formula, space group, system, theory, "shortest B–Te separation, defect charge 0 [angstrom]", "B displacement from the ideal lattice site, charge state 0 [angstrom]"
BiSbTe3, P2/m, "B on Bi's site, an ordered alloy", r²SCAN+rVV10, 2.17, 1.24